monoclinic SrRhPdBi2 (space group P21/m) by r2SCAN+rVV10 → number of electrons in occupied 4d states per Rh atom 8.6, centre of gravity of the occupied Rh 4d states with respect to the Fermi energy -2.26 eV, number of electrons in occupied 4d states per Pd atom 9.5, centre of gravity of the occupied Pd 4d states with respect to the Fermi energy -2.98 eV, number of electrons in occupied 6s states per Bi atom 1.7, centre of gravity of the occupied Bi 6s states with respect to the Fermi energy -11.38 eV
CaTa2Ru3 (space group P4/mmm) by r²SCAN → number of electrons in occupied 5d states per Ta atom 3.7, centre of gravity of the occupied Ta 5d states with respect to the Fermi energy -3.65 eV, number of electrons in occupied 4d states per Ru atom 7.5, centre of gravity of the occupied Ru 4d states with respect to the Fermi energy -2.99 eV
C14H14AgN5O2 (space group P2/c) by r2SCAN+rVV10 → number of electrons in occupied 4d states per Ag atom 9.8, mean energy of the filled silver 4d states measured from the valence band edge -1.96 eV, number of electrons in occupied 2p states per C atom 2.8, mean energy of the filled carbon 2p states measured from the valence band edge -5.69 eV, number of electrons in occupied 2p states per O atom 4.5, mean energy of the filled oxygen 2p states measured from the valence band edge -3.92 eV
rhombohedral Cs3La3PuO8 (space group R-3m) by r2SCAN+U → number of electrons in occupied 5p states per Cs atom 5.9, mean energy of the filled cesium 5p states measured from the valence band edge -8.76 eV, number of electrons in occupied 5d states per La atom 1.2, mean energy of the filled lanthanum 5d states measured from the valence band edge -2.58 eV, number of electrons in occupied 4f states per La atom 0.2, mean energy of the filled lanthanum 4f states measured from the valence band edge -1.71 eV
orthorhombic La2ScNiRh2Sn3 (space group Amm2) by r²SCAN → number of electrons in occupied 5p states per Sn atom 2.8, centre of gravity of the occupied Sn 5p states with respect to the Fermi energy -2.77 eV
triclinic CsInBr3 (space group P-1) by r2SCAN+rVV10 → number of electrons in occupied 5p states per Cs atom 6.0, mean energy of the filled cesium 5p states measured from the valence band edge -6.77 eV, number of electrons in occupied 5s states per In atom 1.1, mean energy of the filled indium 5s states measured from the valence band edge -4.53 eV, number of electrons in occupied 5p states per In atom 1.5, number of electrons in occupied 4p states per Br atom 5.5
rhombohedral La6CoIr2Au (space group R3) by r²SCAN → number of electrons in occupied 5d states per La atom 2.1, centre of gravity of the occupied La 5d states with respect to the Fermi energy -2.06 eV, number of electrons in occupied 4f states per La atom 0.2, centre of gravity of the occupied La 4f states with respect to the Fermi energy -1.92 eV, number of electrons in occupied 3d states per Co atom 8.0, centre of gravity of the occupied Co 3d states with respect to the Fermi energy -1.52 eV
tetragonal La2Pt4AgSb3 (space group P-4m2) by r²SCAN → number of electrons in occupied 4d states per Ag atom 9.8, centre of gravity of the occupied Ag 4d states with respect to the Fermi energy -4.86 eV, number of electrons in occupied 5s states per Sb atom 1.5, centre of gravity of the occupied Sb 5s states with respect to the Fermi energy -10.40 eV, number of electrons in occupied 5p states per Sb atom 3.4, centre of gravity of the occupied Sb 5p states with respect to the Fermi energy -4.10 eV
triclinic C15H11F2NO (space group P-1) by r2SCAN+rVV10 → number of electrons in occupied 2p states per N atom 3.8, mean energy of the filled nitrogen 2p states measured from the valence band edge -5.27 eV, number of electrons in occupied 2p states per F atom 5.2, mean energy of the filled fluorine 2p states measured from the valence band edge -6.49 eV
orthorhombic Rh4SnSb (space group Cmcm) by r²SCAN → number of electrons in occupied 4d states per Rh atom 8.4, centre of gravity of the occupied Rh 4d states with respect to the Fermi energy -2.54 eV, number of electrons in occupied 5s states per Sn atom 1.3, centre of gravity of the occupied Sn 5s states with respect to the Fermi energy -8.58 eV, number of electrons in occupied 5p states per Sn atom 2.5, centre of gravity of the occupied Sn 5p states with respect to the Fermi energy -4.35 eV
monoclinic CuAg5Ga4 (space group C2/m) by r²SCAN → number of electrons in occupied 4p states per Ga atom 2.4, centre of gravity of the occupied Ga 4p states with respect to the Fermi energy -4.06 eV
tetragonal Ba2PdPt3Zn4 (space group P-4m2) by r²SCAN → number of electrons in occupied 3d states per Zn atom 10, centre of gravity of the occupied Zn 3d states with respect to the Fermi energy -7.28 eV
NpP2O6F2 (space group C2/m) by r2SCAN+rVV10 → number of electrons in occupied 2p states per O atom 4.9, mean energy of the filled oxygen 2p states measured from the valence band edge -4.03 eV, number of electrons in occupied 2p states per F atom 5.5, mean energy of the filled fluorine 2p states measured from the valence band edge -6.36 eV
PtIn10Se10 (space group Pbam) by r2SCAN+rVV10 → number of electrons in occupied 5d states per Pt atom 8.9, centre of gravity of the occupied Pt 5d states with respect to the Fermi energy -3.13 eV, number of electrons in occupied 5s states per In atom 1.2, centre of gravity of the occupied In 5s states with respect to the Fermi energy -4.85 eV, number of electrons in occupied 5p states per In atom 1.6, number of electrons in occupied 4p states per Se atom 4.5
hexagonal NaBaNiH3 (space group P63/mmc) by r²SCAN → number of electrons in occupied 5p states per Ba atom 6.0, mean energy of the filled barium 5p states measured from the valence band edge -13.39 eV, number of electrons in occupied 3d states per Ni atom 9.2, mean energy of the filled nickel 3d states measured from the valence band edge -0.94 eV, number of electrons in occupied 1s states per H atom 1.5, mean energy of the filled hydrogen 1s states measured from the valence band edge -4.52 eV
rhombohedral KIn2AcI6 (space group R3) by r2SCAN+rVV10 → number of electrons in occupied 3p states per K atom 6.0, mean energy of the filled potassium 3p states measured from the valence band edge -13.74 eV, number of electrons in occupied 5s states per In atom 2.0, mean energy of the filled indium 5s states measured from the valence band edge -2.77 eV, number of electrons in occupied 5p states per In atom 1.0, number of electrons in occupied 6d states per Ac atom 1.7
orthorhombic Mg5Sb4 (space group Cmce) by r²SCAN → number of electrons in occupied 5s states per Sb atom 1.8, centre of gravity of the occupied Sb 5s states with respect to the Fermi energy -9.50 eV, number of electrons in occupied 5p states per Sb atom 4.6, centre of gravity of the occupied Sb 5p states with respect to the Fermi energy -2.80 eV
monoclinic Ag3OsBr9 (space group Cc) by r2SCAN+rVV10 → number of electrons in occupied 4d states per Ag atom 9.8, centre of gravity of the occupied Ag 4d states with respect to the Fermi energy -3.11 eV, number of electrons in occupied 5d states per Os atom 6.2, centre of gravity of the occupied Os 5d states with respect to the Fermi energy -3.50 eV, number of electrons in occupied 4p states per Br atom 5.3, centre of gravity of the occupied Br 4p states with respect to the Fermi energy -2.65 eV
Sr5Sb4 (space group Cmce) by r2SCAN+rVV10 → number of electrons in occupied 5s states per Sb atom 1.8, mean energy of the filled antimony 5s states measured from the valence band edge -8.57 eV, number of electrons in occupied 5p states per Sb atom 4.7, mean energy of the filled antimony 5p states measured from the valence band edge -1.71 eV
orthorhombic K3BiP2S8 (space group P212121) by r2SCAN+rVV10 → number of electrons in occupied 3p states per S atom 4.7, mean energy of the filled sulfur 3p states measured from the valence band edge -2.28 eV
monoclinic Cs2RbK3Br6 (space group C2/m) by r2SCAN+rVV10 → number of electrons in occupied 4p states per Br atom 5.8, mean energy of the filled bromine 4p states measured from the valence band edge -0.41 eV
orthorhombic Au2GeTe3 (space group Cmc21) by r2SCAN+rVV10 → number of electrons in occupied 5d states per Au atom 9.7, centre of gravity of the occupied Au 5d states with respect to the Fermi energy -4.37 eV, number of electrons in occupied 4s states per Ge atom 1.5, centre of gravity of the occupied Ge 4s states with respect to the Fermi energy -9.85 eV, number of electrons in occupied 4p states per Ge atom 2.4, number of electrons in occupied 5s states per Te atom 1.8
tetragonal MnAu2Zn (space group P4/mmm) by r²SCAN → number of electrons in occupied 3d states per Mn atom 5.5, centre of gravity of the occupied Mn 3d states with respect to the Fermi energy -3.40 eV, number of electrons in occupied 5d states per Au atom 9.7, centre of gravity of the occupied Au 5d states with respect to the Fermi energy -5.06 eV, number of electrons in occupied 3d states per Zn atom 10, centre of gravity of the occupied Zn 3d states with respect to the Fermi energy -7.69 eV
UNbB4 (space group P6/mmm) by r²SCAN → number of electrons in occupied 2p states per B atom 2.3, centre of gravity of the occupied B 2p states with respect to the Fermi energy -4.89 eV
tetragonal Y2AgBi4 (space group P-4m2) by r2SCAN+rVV10 → number of electrons in occupied 6p states per Bi atom 3.5, centre of gravity of the occupied Bi 6p states with respect to the Fermi energy -2.51 eV
triclinic C15H15CuN2O6P (space group P-1) by r2SCAN+rVV10 → number of electrons in occupied 2p states per C atom 2.7, mean energy of the filled carbon 2p states measured from the valence band edge -5.29 eV, number of electrons in occupied 3p states per P atom 1.3, mean energy of the filled phosphorus 3p states measured from the valence band edge -5.91 eV, number of electrons in occupied 2p states per O atom 4.9, mean energy of the filled oxygen 2p states measured from the valence band edge -3.59 eV
orthorhombic BaCu5Au7 (space group Imm2) by r²SCAN → number of electrons in occupied 5p states per Ba atom 6.0, centre of gravity of the occupied Ba 5p states with respect to the Fermi energy -13.12 eV, number of electrons in occupied 3d states per Cu atom 9.8, centre of gravity of the occupied Cu 3d states with respect to the Fermi energy -2.55 eV, number of electrons in occupied 5d states per Au atom 9.8, centre of gravity of the occupied Au 5d states with respect to the Fermi energy -4.47 eV
monoclinic Ba4CaCu2V4F28 (space group C2) by r2SCAN+U → number of electrons in occupied 2p states per F atom 5.7, mean energy of the filled fluorine 2p states measured from the valence band edge -4.78 eV
hexagonal TbHS (space group P-6m2) by r²SCAN → number of electrons in occupied 5d states per Tb atom 2.0, number of electrons in occupied 1s states per H atom 1.1, mean energy of the filled hydrogen 1s states measured from the valence band edge -3.03 eV, number of electrons in occupied 3p states per S atom 4.6, mean energy of the filled sulfur 3p states measured from the valence band edge -2.54 eV
Nb2Ga3Ge (space group C2/m) by r²SCAN → number of electrons in occupied 4s states per Ge atom 1.2, centre of gravity of the occupied Ge 4s states with respect to the Fermi energy -9.28 eV, number of electrons in occupied 4p states per Ge atom 2.7, centre of gravity of the occupied Ge 4p states with respect to the Fermi energy -3.57 eV
rhombohedral Mg2PSe (space group R3m) by r²SCAN → number of electrons in occupied 3p states per P atom 4.6, mean energy of the filled phosphorus 3p states measured from the valence band edge -3.38 eV, number of electrons in occupied 4p states per Se atom 5.4, mean energy of the filled selenium 4p states measured from the valence band edge -3.27 eV
monoclinic CaTi4O8 (space group C2/m) by r2SCAN+U → number of electrons in occupied 3d states per Ti atom 2.0, mean energy of the filled titanium 3d states measured from the valence band edge -4.87 eV, number of electrons in occupied 2p states per O atom 5.0, mean energy of the filled oxygen 2p states measured from the valence band edge -5.04 eV